First-principles data

B2 CoSi, [111] axis strained uniaxially by +1% by vdW-DF-cx => net magnetization 0.22 μB/atom